LAK run on RuCuAl (space group P3m1), at 9 GPa finished: volume = 13.2 Å³ per atom
DFT (LDA) run on HS (space group P41212) finished: volume = 13.4 Å³ per atom
DFT (PBEsol) run on KMnH3 (space group Pm-3m) finished: volume = 11.7 Å³ per atom
DFT (LDA) run on ordered Si0.5Ge0.5 (space group Cm, No. 8), +3% strain applied along the [100] axis finished: volume = 21.3 Å³ per atom